{"compound": "amorphous Ga-Zn oxide (Ga:Zn = 1:5)", "system": "Zn atom (bonded to 4 O; 2.36 Å from the defect) at an O vacancy holding two H (charge 0; as two H on metals; the missing O was bonded to 4 Zn; nearest metals Zn at 2.0 Å, Zn at 2.1 Å, Zn at 2.4 Å, Zn at 2.8 Å and Zn at 2.9 Å)", "method": "HSE06 on r2SCAN geometries", "remark": "such values missed their lab check; a learned potential made the glass; includes a lasting rearrangement of the glass", "QCC C_Q for Zn-67 [MHz]": 38.2}
{"compound": "amorphous Ga-Zn oxide (Ga:Zn = 1:2)", "system": "Zn atom (with a share of the trapped electrons; neighbours O at 1.97, 2.09 and 2.10 Å; nearest metal Zn at 2.43 Å; 1.48 Å from the defect) at an O vacancy with one H 2.6 Å away (charge -1; as H on metal; the missing O was bonded to 4 Zn; the metals nearest to the vacant site are Zn at 1.5 Å, Zn at 1.6 Å, Zn at 1.8 Å, Zn at 2.1 Å and Zn at 3.5 Å)", "method": "HSE06 on r2SCAN geometries", "remark": "such values missed their lab check; a learned potential made the glass; metals trap two of the electrons, and in HSE06 such forms are almost never as stable as charge +1; the sign means little, as η is near 1", "QCC C_Q for Zn-67 [MHz]": -18.2, "quadrupolar asymmetry parameter ηQ": 0.93}
{"compound": "amorphous phase of In-Ga-Zn-O with 1:4:1 cation stoichiometry", "system": "Zn atom (bonded to 4 O at 1.92 to 2.05 Å), non-defective cell, melt-quench realization 6", "method": "HSE06 on r2SCAN geometries", "remark": "such values missed their lab check; a learned potential made the glass", "QCC C_Q for Zn-67 [MHz]": 23.9}
{"compound": "In-Zn-O in the amorphous phase (In:Zn at. ratio 1:5)", "system": "Zn atom (bonded to 4 O at 1.92 to 1.98 Å), non-defective cell, melt-quench realization 4", "method": "HSE06 on r2SCAN geometries", "remark": "such values missed their lab check; a learned potential made the glass; the sign means little, as η is near 1", "QCC C_Q for Zn-67 [MHz]": 21.2}
{"compound": "In-Zn-O in the amorphous phase (In:Zn at. ratio 1:2)", "system": "Zn atom (bonded to 4 O; 2.38 Å from the defect) at interstitial H (charge -1; as a hydroxyl; nearest metals Zn at 2.4 Å, Zn at 2.5 Å, In at 2.9 Å, Zn at 3.0 Å and In at 3.1 Å)", "method": "HSE06 on r2SCAN geometries", "remark": "such values missed their lab check; a learned potential made the glass; it may ionize in a larger cell; metals trap two of the electrons, and in HSE06 such forms are almost never as stable as charge +1; includes a lasting rearrangement of the glass; the sign means little, as η is near 1", "QCC C_Q for Zn-67 [MHz]": 19.4}
{"compound": "amorphous In-Zn oxide (In:Zn = 2:1)", "system": "Zn atom (bonded to 5 O; 2.44 Å from the defect) at interstitial H (charge +1; as a hydroxyl; nearest metals Zn at 2.4 Å, Zn at 2.5 Å, Zn at 2.5 Å, In at 2.8 Å and Zn at 2.9 Å)", "method": "LAK on r2SCAN geometries", "remark": "such values missed their lab check; a learned potential made the glass", "QCC C_Q for Zn-67 [MHz]": 19.3}
{"compound": "amorphous In-Zn oxide (In:Zn = 1:3)", "system": "Zn atom (bonded to 4 O; 3.91 Å from the defect) at an O vacancy holding one H (charge -1; as H on metal; the missing O was bonded to 1 In and 3 Zn; nearest metals In at 1.7 Å, Zn at 1.9 Å, Zn at 2.0 Å, Zn at 2.2 Å and Zn at 3.1 Å)", "method": "LAK on r2SCAN geometries", "remark": "such values missed their lab check; a learned potential made the glass; it may ionize in a larger cell; metals trap two of the electrons, and in HSE06 such forms are almost never as stable as charge +1", "QCC C_Q for Zn-67 [MHz]": 13.1}
{"compound": "amorphous InGaZnO4 (cooled at 3 K/ps)", "system": "Zn atom (bonded to 4 O; to 5 O without the defect; 2.64 Å from the defect) at an O vacancy (charge +2; the missing O was bonded to 2 In and 1 Ga; nearest metals Ga at 2.3 Å, In at 2.5 Å, Zn at 2.6 Å, In at 2.9 Å and Zn at 3.2 Å)", "method": "HSE06 on r2SCAN geometries", "remark": "such values missed their lab check; a learned potential made the glass; includes a lasting rearrangement of the glass", "QCC C_Q for Zn-67 [MHz]": 36.4}
{"compound": "Ga-Zn-O in the amorphous phase (Ga:Zn at. ratio 5:1)", "system": "Zn atom (bonded to 4 O; 3.02 Å from the defect) at interstitial H (charge -1; as a hydroxyl; nearest metals Ga at 2.4 Å, Ga at 2.5 Å, Ga at 2.5 Å, Ga at 2.7 Å and Ga at 2.9 Å)", "method": "LAK on r2SCAN geometries", "remark": "such values missed their lab check; a learned potential made the glass; metals trap two of the electrons; includes a lasting rearrangement of the glass", "QCC C_Q for Zn-67 [MHz]": -13.9}
{"compound": "amorphous Ga-Zn oxide (Ga:Zn = 1:1)", "system": "Zn atom (bonded to 4 O; to 5 O without the defect; 2.35 Å from the defect) at an O vacancy (charge 0; the missing O was bonded to 2 Ga and 2 Zn; nearest metals Ga at 1.2 Å, Ga at 1.6 Å, Zn at 2.4 Å, Zn at 2.4 Å and Zn at 3.4 Å)", "method": "HSE06 on r2SCAN geometries", "remark": "such values missed their lab check; a learned potential made the glass", "QCC C_Q for Zn-67 [MHz]": 16.1}
{"compound": "amorphous phase of In-Ga-Zn-O with 2:1:3 cation stoichiometry", "system": "Zn atom (bonded to 3 O; to 4 O without the defect; 2.39 Å from the defect) at an O vacancy (charge +2; the missing O was bonded to 1 Ga and 3 Zn; nearest metals Zn at 2.3 Å, Zn at 2.4 Å, Zn at 2.6 Å, Ga at 3.0 Å and Zn at 3.4 Å)", "method": "HSE06 on r2SCAN geometries", "remark": "such values missed their lab check; a learned potential made the glass", "QCC C_Q for Zn-67 [MHz]": 53.4}
{"compound": "amorphous phase of In-Ga-Zn-O with 2:1:2 cation stoichiometry", "system": "Zn atom (neighbours O at 1.92, 1.95 and 2.08 Å; H at 1.62 Å; nearest metal In at 2.83 Å; 1.62 Å from the defect) at an O vacancy holding one H (charge -1; as H on metal; the missing O was bonded to 3 In and 1 Zn; nearest metals In at 1.8 Å, In at 2.2 Å, Zn at 2.2 Å, In at 2.3 Å and Zn at 3.7 Å)", "method": "HSE06 on r2SCAN geometries", "remark": "such values missed their lab check; a learned potential made the glass; it may ionize in a larger cell; metals trap two of the electrons, and in HSE06 such forms are almost never as stable as charge +1", "QCC C_Q for Zn-67 [MHz]": 28.2, "quadrupolar asymmetry parameter ηQ": 0.16}